Formula, Space group, Method, Formation energy [eV per atom]
Y4ZnIn, "P4/mmm, tetragonal", r²SCAN, -0.33
Nb2CrPt9, P4/mmm, r²SCAN, -0.58